| crystal | space group | method | result |
|---|---|---|---|
| WFeNi2 | I-4m2 | r2SCAN | NN Fe–Ni separation 2.55 angstrom; NN W–Fe separation 2.55 angstrom; NN W–Ni separation 2.55 angstrom |
| FeHP2O7 | P21/c | r²SCAN+U | m_h at 3° to [100] 4.3 m_0; hole effective mass at 3° from the c* axis 5.7 m_0; effective mass of holes in the b direction 7.4 m_0 |
| ZrGeTeSe3 | Cmc21 | r²SCAN+rVV10 shifted to the HSE06 gap | long-wavelength refractive index 3.26; high-frequency dielectric constant 10.6; n(589 nm) 3.78; birefringence in the long-wavelength limit 0.447; birefringence Δn at 589 nm 0.589; direct optical absorption onset E_onset at 1 μm⁻¹ 1.33 eV |
| CaFeCoAs2 | I-4m2 | HSE06 | computed band gap 0.0 eV |
| MgWRh6 | P4/mmm | r2SCAN | K_0 242 GPa |
| K2Co(SeO4)2·2H2O | P-1 | r²SCAN+U | potassium 3p occupation number per atom 6.0; centre of gravity of the occupied K 3p states with respect to the top of the valence band -11.31 eV; cobalt 3d occupation number per atom 7.2; centre of gravity of the occupied Co 3d states with respect to the top of the valence band -2.07 eV; hydrogen 1s occupation number per atom 0.4; centre of gravity of the occupied H 1s states with respect to the top of the valence band -7.45 eV |
| CsTlVCl6 | C2 | r²SCAN+U+rVV10 | centre of gravity of the occupied V 3d states with respect to the top of the valence band -2.74 eV; chlorine 3p occupation number per atom 5.4; centre of gravity of the occupied Cl 3p states with respect to the top of the valence band -2.10 eV |
| Cr2AlB6 | P6/mmm | r2SCAN | resistivity–mean free path product along the worst axis 21.9 ×10⁻¹⁶ Ω m²; degree of transport spin polarisation -19 % |